Simulation summary

r2SCAN run on monoclinic Sr2HfSnO6 in P21/c, for T = 300 K finished: frequency below which heat is carried (50%) = 66 cm-1, frequency below which heat is carried (90%) = 250 cm-1